formula, symmetry, case, functional, result
PbScS₂, "R3̄m, no. 166", -, r²SCAN, bulk elastic modulus 58 GPa
Ta₂N, "P3̄1m, no. 162", dilute-limit Zn incorporation, r²SCAN, enthalpy of solution of Zn substituting for Ta 1.92 eV; solution energy of Zn on the Ta site at saturation 2.07 eV; misfit volume of substitutional zinc on the tantalum sublattice -0.5 Å3; Zn–vacancy binding energy for Zn on the Ta site 0.91 eV
CaYMgNbO6, P21, interstitial Cl, "the study of a defect (r2SCAN, against HSE06's band edges)", "E_form (mid-gap Fermi level, growth conditions favoring the defect) 5.19 eV; interstitial incorporation energy of chlorine from its elemental phase, with the Fermi level at the centre of the band gap 3.88 eV"
La₃Bi₅O₁₂(111) surface, "I4̄3m, no. 217", -, r²SCAN, surface energy σ 0.73 J/m^2
ScZr3C4, I4/mmm, (001) surface, r²SCAN, ΔE_ads of undissociated NH₃ at the r²SCAN level -0.77 eV
TlOCN, "Ima2, no. 46", -, r²SCAN, r2SCAN high-frequency relative permittivity 3.58
Tl₂Ta₃HS₆, "P6₃/mcm, no. 193", -, r²SCAN, shear modulus 27 GPa; Young modulus 70 GPa
Ga₈Si₄₈Te₇, "R3m, no. 160", -, r2SCAN+D4, E_exfol 13.6 meV/Å²; exfoliation energy excluding the vdW contribution 2.6 meV/Å²
K₂TaNbO₆, "P4mm, no. 99", -, r²SCAN, ρ 5.80 g/cm³; signed distance to the hull of all other phases (positive above) 2 meV atom⁻¹; atomisation energy per atom 6.16 eV atom⁻¹
PtIn, "P2₁3, no. 198", ISPIN = 1, r²SCAN, computed band gap Eg 0.00 eV
AuTaO₄, "P2/c, no. 13", -, r²SCAN, bulk elastic modulus 154 GPa
Cu₃VO₄, "I4̄2m, no. 121", -, PBEsol, atomic volume 11.3 Å³ per atom